DFT results

Task: estimate the DFT (r2SCAN) result for monoclinic Al3Au2Ba [C2/m].
Answer: shortest interatomic distance d_min 2.544 Å

Q: What does DFT-PBEsol give for monoclinic In2Te [C2/m]?
A: The shortest interatomic distance d_min is 3.040 Å.

Task: estimate the DFT (r2SCAN) result for monoclinic Ni7Zr2 [C2/m].
Answer: shortest interatomic distance d_min 2.325 Å

Q: What does DFT-PBEsol give for monoclinic AgCl3Mg [P2_1/m]?
A: The shortest interatomic distance d_min is 2.429 Å.